DFT results

* phi-AgIn2 (space group I4/mcm), Lu substituting for In, 1 in 16: MS1 density of states within about 0.4 eV of the Fermi level 0.376 states/eV per atom
* Sc3In2Al (space group P4/mmm), neutral Sc-on-In antisite, 24-atom cell: HSE06 density of states within about 0.4 eV of the Fermi level 0.608 states/eV per atom
* Cu4Zn3 (space group I4/mmm, #139): WC density of states within about 0.4 eV of the Fermi level 0.259 states/eV per atom
* BaAg3Sn (space group I4mm, #107), Cd(Ag) (5-fold site), 1/15 substitution: r²SCAN (remark: doubtful: the average over energy may be far from the value at the Fermi level itself, and can even change the other way) density of states within about 0.4 eV of the Fermi level 0.386 states/eV per atom
* Mg10LaPd2 (space group P-1), neutral Pd vacancy, 26-atom cell: r²SCAN+SOC density of states within about 0.4 eV of the Fermi level 0.526 states/eV per atom
* Sr6RhPt (space group P-31c, #163), Ag(Pt), 1/4 substitution: HLE17 density of states within about 0.4 eV of the Fermi level 0.675 states/eV per atom
* SnNbVS6 (space group P3m1), P substituting for S (site 5 of 6), 16.7% P: GAM density of states within about 0.4 eV of the Fermi level 0.387 states/eV per atom, spin polarisation near the Fermi level 60.36 %, net spin moment of the cell 1.027 μB, largest spin moment on one atom 1.465 μB
* TiNiAl2 (space group P4/mmm, #123): HSE06 density of states within about 0.4 eV of the Fermi level 0.360 states/eV per atom
* Sr3Sn5 (space group Cmcm, #63), Ga(Sn) (11-fold site), 1/20 substitution: r²SCAN+SOC density of states within about 0.4 eV of the Fermi level 0.384 states/eV per atom
* Sn2Si7C (space group R3m, #160): GGA-PBEsol density of states within about 0.4 eV of the Fermi level 0.138 states/eV per atom
* rhombohedral Sb (space group R-3m): HSE06 (remark: doubtful: the k-mesh, or the interpolation on it, may be too coarse) density of states within about 0.4 eV of the Fermi level 0.100 states/eV per atom
* Cu3Au-type VIr3, Nb(V), 1/8 substitution: HSE06 density of states within about 0.4 eV of the Fermi level 0.341 states/eV per atom
* Ba2MgAg7 (space group P-4m2, #115), Ca(Mg), 1/4 substitution: r²SCAN density of states within about 0.4 eV of the Fermi level 0.385 states/eV per atom
* NbW2S5Te (space group Cm, #8), As(S) (site 2 of 5), 20% As doping: TASK density of states within about 0.4 eV of the Fermi level 0.451 states/eV per atom
* Sr2Rh4BiSb3 (space group C222), neutral Rh vacancy (site 2 of 3), 30-atom cell: HISS density of states within about 0.4 eV of the Fermi level 0.476 states/eV per atom
* Y6As4PBi (space group C2/m, #12): GGA-PBEsol density of states within about 0.4 eV of the Fermi level 0.159 states/eV per atom, energy of mixing from Y6As5Bi and Y6P5Bi in the C2/m structure 0.450 meV/atom